DFT results

At the HSE level, the (111) surface plane of zinc tetracyanoplatinate (ZnPt(CN)₄) in P4₂/mcm (half a layer of Pt termination above ZnCN, from the bulk band edges) shows an IP of 8.57 eV.